r2SCAN+rVV10 gives La<sub>4</sub>Bi<sub>2</sub>SbP (P2/m) an electron occupation of the 5d subshell per lanthanum atom of 1.9, an electron occupation of the 4f subshell per lanthanum atom of 0.2, a normalized first moment of the occupied La 4f projected density of states about E<sub>F</sub> of -1.20 eV, an electron occupation of the 6s subshell per bismuth atom of 1.6, a normalized first moment of the occupied Bi 6s projected density of states about E<sub>F</sub> of -10.08 eV and an electron occupation of the 6p subshell per bismuth atom of 3.7. DFT (r2SCAN) predicts that Sc8Co2Bi (C2/m) has an electron occupation of the 6p subshell per bismuth atom of 4.1 and a normalized first moment of the occupied Bi 6p projected density of states about E<sub>F</sub> of -3.40 eV. r2SCAN+U+rVV10 predicts that FrCoCl<sub>3</sub> (P6<sub>3</sub>/mmc) has an electron occupation of the 3d subshell per cobalt atom of 7.2, an occupied Co 3d band center relative to the valence band maximum of -2.94 eV, an electron occupation of the 3p subshell per chlorine atom of 5.7 and an occupied Cl 3p band center relative to the valence band maximum of -1.79 eV. DFT (r2SCAN) predicts that Nb6InSn (Pm-3) has an electron occupation of the 4d subshell per niobium atom of 4.3, a normalized first moment of the occupied Nb 4d projected density of states about E<sub>F</sub> of -1.73 eV, an electron occupation of the 5s subshell per indium atom of 1.0, a normalized first moment of the occupied In 5s projected density of states about E<sub>F</sub> of -6.50 eV, an electron occupation of the 5p subshell per indium atom of 2.3 and a normalized first moment of the occupied In 5p projected density of states about E<sub>F</sub> of -2.52 eV. DFT (r2SCAN) predicts that Tm3Ni7B2 (P63/mmc) has an electron occupation of the 5d subshell per thulium atom of 2.3, a normalized first moment of the occupied Tm 5d projected density of states about E<sub>F</sub> of -2.87 eV, an electron occupation of the 3d subshell per nickel atom of 8.8, a normalized first moment of the occupied Ni 3d projected density of states about E<sub>F</sub> of -2.45 eV, an electron occupation of the 2p subshell per boron atom of 2.7 and a normalized first moment of the occupied B 2p projected density of states about E<sub>F</sub> of -4.53 eV. r2SCAN+U gives HfMoO4 (I41/amd) an electron occupation of the 5d subshell per hafnium atom of 1.6, an occupied Hf 5d band center relative to the valence band maximum of -4.44 eV, an electron occupation of the 4d subshell per molybdenum atom of 3.7, an occupied Mo 4d band center relative to the valence band maximum of -3.25 eV, an electron occupation of the 2p subshell per oxygen atom of 4.9 and an occupied O 2p band center relative to the valence band maximum of -3.42 eV. DFT (r2SCAN) gives CrPd<sub>12</sub>Au<sub>3</sub> (P4/mmm) an electron occupation of the 3d subshell per chromium atom of 4.8, a normalized first moment of the occupied Cr 3d projected density of states about E<sub>F</sub> of -1.82 eV, an electron occupation of the 4d subshell per palladium atom of 9.3, a normalized first moment of the occupied Pd 4d projected density of states about E<sub>F</sub> of -2.39 eV, an electron occupation of the 5d subshell per gold atom of 9.7 and a normalized first moment of the occupied Au 5d projected density of states about E<sub>F</sub> of -3.96 eV. r2SCAN+rVV10 gives LaYC (C2/m) an electron occupation of the 5d subshell per lanthanum atom of 2.1, an electron occupation of the 4f subshell per lanthanum atom of 0.1, a normalized first moment of the occupied La 4f projected density of states about E<sub>F</sub> of -1.59 eV, an electron occupation of the 4d subshell per yttrium atom of 1.8, an electron occupation of the 2p subshell per carbon atom of 3.2 and a normalized first moment of the occupied C 2p projected density of states about E<sub>F</sub> of -1.89 eV. r2SCAN+rVV10 predicts that Sr4GeAs4 (P-43n) has an electron occupation of the 4s subshell per germanium atom of 1.3, an occupied Ge 4s band center relative to the valence band maximum of -9.45 eV, an electron occupation of the 4p subshell per germanium atom of 2.6, an electron occupation of the 4s subshell per arsenic atom of 1.7, an occupied As 4s band center relative to the valence band maximum of -9.66 eV and an electron occupation of the 4p subshell per arsenic atom of 4.5. r2SCAN+rVV10 predicts that C12H14AgF6N6Sb (C2/c) has an electron occupation of the 2p subshell per fluorine atom of 5.6 and an occupied F 2p band center relative to the valence band maximum of -5.22 eV. r2SCAN+rVV10 gives C<sub>16</sub>H<sub>24</sub>Br<sub>2</sub>N<sub>4</sub>O<sub>2</sub>S<sub>2</sub> (P-1) an electron occupation of the 2p subshell per carbon atom of 2.7, an occupied C 2p band center relative to the valence band maximum of -5.28 eV, an electron occupation of the 1s subshell per hydrogen atom of 0.6, an occupied H 1s band center relative to the valence band maximum of -6.16 eV, an electron occupation of the 2p subshell per oxygen atom of 5.0 and an occupied O 2p band center relative to the valence band maximum of -4.74 eV. DFT (r2SCAN) predicts that Ba<sub>5</sub>ZnIn<sub>4</sub> (P4/mmm) has an electron occupation of the 5p subshell per barium atom of 6.0, a normalized first moment of the occupied Ba 5p projected density of states about E<sub>F</sub> of -14.06 eV, an electron occupation of the 3d subshell per zinc atom of 10, a normalized first moment of the occupied Zn 3d projected density of states about E<sub>F</sub> of -7.24 eV, an electron occupation of the 5s subshell per indium atom of 1.7 and a normalized first moment of the occupied In 5s projected density of states about E<sub>F</sub> of -4.99 eV. r2SCAN+U predicts that UP2O7 (P1) has an electron occupation of the 2p subshell per oxygen atom of 4.9 and an occupied O 2p band center relative to the valence band maximum of -4.56 eV. r2SCAN+U predicts that CeHfV<sub>2</sub>O<sub>6</sub> (P1) has an electron occupation of the 5d subshell per cerium atom of 1.2, an occupied Ce 5d band center relative to the valence band maximum of -5.41 eV, an electron occupation of the 4f subshell per cerium atom of 1.2, an occupied Ce 4f band center relative to the valence band maximum of -0.35 eV, an electron occupation of the 5d subshell per hafnium atom of 1.7 and an occupied Hf 5d band center relative to the valence band maximum of -5.82 eV. DFT (r2SCAN) predicts that Ca2Pt3Al4Si (P-4m2) has an electron occupation of the 5d subshell per platinum atom of 9.2, a normalized first moment of the occupied Pt 5d projected density of states about E<sub>F</sub> of -3.94 eV, an electron occupation of the 3p subshell per aluminum atom of 2.3, a normalized first moment of the occupied Al 3p projected density of states about E<sub>F</sub> of -3.62 eV, an electron occupation of the 3p subshell per silicon atom of 3.1 and a normalized first moment of the occupied Si 3p projected density of states about E<sub>F</sub> of -3.82 eV. DFT (r2SCAN) gives Y2CuZn (Fm-3m) an electron occupation of the 4d subshell per yttrium atom of 2.4, a normalized first moment of the occupied Y 4d projected density of states about E<sub>F</sub> of -1.88 eV, an electron occupation of the 3d subshell per copper atom of 9.7, a normalized first moment of the occupied Cu 3d projected density of states about E<sub>F</sub> of -3.07 eV, an electron occupation of the 3d subshell per zinc atom of 9.9 and a normalized first moment of the occupied Zn 3d projected density of states about E<sub>F</sub> of -7.31 eV. r2SCAN+rVV10 gives BaInSb (Cm) an electron occupation of the 5p subshell per barium atom of 6.0, an occupied Ba 5p band center relative to the valence band maximum of -13.69 eV, an electron occupation of the 5s subshell per indium atom of 1.5, an occupied In 5s band center relative to the valence band maximum of -4.53 eV, an electron occupation of the 5p subshell per indium atom of 2.0 and an electron occupation of the 5s subshell per antimony atom of 1.6. r2SCAN+U predicts that Sr<sub>3</sub>Fe<sub>2</sub>MoO<sub>9</sub> (P-3m1) has an electron occupation of the 3d subshell per iron atom of 5.7, an occupied Fe 3d band center relative to the valence band maximum of -5.09 eV, an electron occupation of the 4d subshell per molybdenum atom of 3.3, an occupied Mo 4d band center relative to the valence band maximum of -4.79 eV, an electron occupation of the 2p subshell per oxygen atom of 5.1 and an occupied O 2p band center relative to the valence band maximum of -2.44 eV. DFT (r2SCAN) predicts that NpCm<sub>2</sub>N<sub>4</sub> (Pbam) has a per-atom curium 5f orbital population (occupied states) of 7.1, a centroid of the occupied Cm 5f PDOS (VBM set to zero) of -2.49 eV, an electron occupation of the 2p subshell per nitrogen atom of 3.8 and an occupied N 2p band center relative to the valence band maximum of -2.83 eV. DFT (r2SCAN) predicts that Tl<sub>2</sub>GeF<sub>7</sub> (P1) has an electron occupation of the 6s subshell per thallium atom of 1.6, an occupied Tl 6s band center relative to the valence band maximum of -1.71 eV, an electron occupation of the 6p subshell per thallium atom of 0.4, an occupied Tl 6p band center relative to the valence band maximum of -2.99 eV, an electron occupation of the 4s subshell per germanium atom of 0.5 and an occupied Ge 4s band center relative to the valence band maximum of -7.64 eV. DFT (r2SCAN) predicts that Au<sub>4</sub>SnSb<sub>3</sub> (Pm-3m) has an electron occupation of the 5s subshell per antimony atom of 1.8, a normalized first moment of the occupied Sb 5s projected density of states about E<sub>F</sub> of -9.26 eV, an electron occupation of the 5p subshell per antimony atom of 3.4 and a normalized first moment of the occupied Sb 5p projected density of states about E<sub>F</sub> of -3.44 eV. DFT (r2SCAN) predicts that Ba<sub>6</sub>AgAu<sub>2</sub> (Pnnm) has an electron occupation of the 5p subshell per barium atom of 6.0, a normalized first moment of the occupied Ba 5p projected density of states about E<sub>F</sub> of -14.73 eV, an electron occupation of the 4d subshell per silver atom of 9.9, a normalized first moment of the occupied Ag 4d projected density of states about E<sub>F</sub> of -5.25 eV, an electron occupation of the 5d subshell per gold atom of 9.8 and a normalized first moment of the occupied Au 5d projected density of states about E<sub>F</sub> of -4.91 eV. r2SCAN+rVV10 predicts that La<sub>2</sub>YInN (P4/mmm) has an electron occupation of the 5s subshell per indium atom of 1.2, a normalized first moment of the occupied In 5s projected density of states about E<sub>F</sub> of -5.37 eV, an electron occupation of the 5p subshell per indium atom of 2.3, a normalized first moment of the occupied In 5p projected density of states about E<sub>F</sub> of -1.36 eV, an electron occupation of the 2p subshell per nitrogen atom of 4.0 and a normalized first moment of the occupied N 2p projected density of states about E<sub>F</sub> of -3.32 eV. r2SCAN+rVV10 gives BaMnSn<sub>2</sub>Se<sub>4</sub> (Cmcm) an electron occupation of the 5p subshell per tin atom of 1.7, an electron occupation of the 4p subshell per selenium atom of 4.9 and an occupied Se 4p band center relative to the valence band maximum of -3.34 eV.